{"formula": "rhenium trioxide", "sg": "P4/mmm", "xc": "r²SCAN", "near-Fermi-level density of states (DOS, window half-width ≈ 0.4 eV) [states/eV per atom]": 0.213, "relative total energy (Pm-3m phase taken as zero) [meV per atom]": -3.19}
{"formula": "Sr3GaO", "sg": "Pm-3m", "xc": "optB88-vdW", "cell volume per atom [Å³/atom]": 26.8}
{"formula": "CdGa2Se4", "sg": "P-42m", "xc": "r²SCAN", "calculated minimum vertical band gap [eV]": 1.515, "experiment": "CdGa2Se4 (I-4): smallest direct gap = 2.43 eV (optical absorption)"}
{"formula": "In4SbBi3", "sg": "P-43m", "xc": "HSE12s", "remark": "without LO-TO splitting", "top zone-centre optical mode [cm⁻¹]": 163}
{"formula": "Mo2AlC", "sg": "P63/mmc", "case": "on the lattice of Ta2AlC", "xc": "HSE", "remark": "without LO-TO splitting", "top zone-centre optical mode [cm⁻¹]": 609}
{"formula": "indium antimonide-I", "case": "under uniaxial strain of +1.2% in the [001] direction", "xc": "r²SCAN", "strain energy Es [meV per atom]": 0.587, "σ (uniaxial, tension positive) [GPa]": 0.460}
{"formula": "NaKH2", "sg": "R3m", "xc": "r²SCAN", "remark": "without LO-TO splitting", "top zone-centre optical mode [cm⁻¹]": 909}
{"formula": "Lu2S2Te", "sg": "P-3m1", "xc": "r²SCAN", "orientationally averaged effective hole mass (harmonic average) [m0]": 0.370}
{"formula": "La2Mn2O3S2", "sg": "I4/mmm", "xc": "GGA-PBEsol", "shear modulus (VRH average) [GPa]": 46.56, "Hill Young's modulus EH [GPa]": 118.0, "largest local magnetic moment (spin contribution) [μ_B]": 3.749, "Voigt-Reuss-Hill Poisson ratio ν_VRH": 0.267, "aggregate compressional wave velocity VP [km s⁻¹]": 5.048, "isotropic aggregate VS [km s⁻¹]": 2.846}
{"formula": "Y2MoAl3", "sg": "R-3m", "case": "same cell size and shape as Sc2MoAl3", "xc": "r²SCAN", "mean NN distance [Å]": 2.817, "⟨d⟩ from the Y site to its 16 NNs [Å]": 3.171}
{"formula": "Na2ZnSiS2Se2", "sg": "Fmm2", "case": "+2.4% biaxial strain parallel to (010), zero out-of-plane strain", "xc": "WC", "strain energy Es [meV per atom]": 8.216, "mean biaxial stress (tension positive) [GPa]": 2.197}
{"formula": "BaCaSi", "sg": "Pnma", "xc": "GGA-PBEsol", "B0 [GPa]": 34}
{"formula": "V4AlSnC2", "sg": "P-6m2", "xc": "GGA-PBEsol", "near-Fermi-level density of states (DOS, window half-width ≈ 0.2 eV) [states/eV per atom]": 0.581, "shear modulus (VRH average) [GPa]": 118.0, "Hill Young's modulus EH [GPa]": 289.9, "C11 [GPa]": 327.8, "C12 [GPa]": 91.75, "C13 [GPa]": 113.5}
{"formula": "Co2Ni3Ag", "sg": "P4/mmm", "case": "biaxial ε∥ = +0.75%, (001) plane", "xc": "GGA-PBEsol", "near-Fermi-level density of states (DOS, window half-width ≈ 0.2 eV) [states/eV per atom]": 1.064, "spin polarization near EF [%]": -71.99, "largest local magnetic moment (spin contribution) [μ_B]": 1.757, "strain energy Es [meV per atom]": 0.969, "mean biaxial stress (tension positive) [GPa]": 1.618}
{"formula": "Ag2CdGeTe2Se2", "sg": "C2", "xc": "PBE0", "calculated band gap [eV]": 1.34}
{"formula": "MgMnPt2", "sg": "Pmmm", "case": "pressurized to 1.5 GPa", "xc": "HSE12", "calculated band gap [eV]": 0.00}